| crystal | symmetry | system | theory | remark | result |
|---|---|---|---|---|---|
| InGa3N2Sb2 | Cm | (010) surface, 3.8 Å film | rev-vdW-DF2 | - | electron affinity 3.35 eV |
| MgCd3Te4 | Pmm2 | - | DD-r2SCANH | - | calculated widest gap near the Fermi level 2.363 eV; calculated gap between filled and empty levels 2.363 eV |
| tetragonal intermetallic Mg4IrCu | P4/mmm | - | HSE06 | - | calculated band gap 0.00 eV |
| orthorhombic MgCu2SiSe4 | Pmn21 | - | DD-RSH-CAM | - | calculated widest gap near the Fermi level 2.699 eV; calculated gap between filled and empty levels 2.699 eV |
| monoclinic BaInGa2Ge (barium indium gallium germanide) | C2 | Si_Ge defect, 1 of 5 replaced | HSE06 | - | density of states within about 0.4 eV of the Fermi level 0.273 states/eV per atom |
| tetragonal intermetallic Sc4Co | I4/m | (1 0 1) face, d_slab = 5.9 Å | PBEsol | - | work function 3.42 eV |
| Sn2InSbTe5 | P21 | - | rev-vdW-DF2 | doubtful: it includes the strain energy of another functional's geometry | formation energy -0.21 eV/atom |
| Ca3Ag2Zn | P4/mmm | Zr substituting for Ca (next to 4 Ag and 4 Zn), 1 in 12 | PBEsol | - | substitution energy 0.28 eV |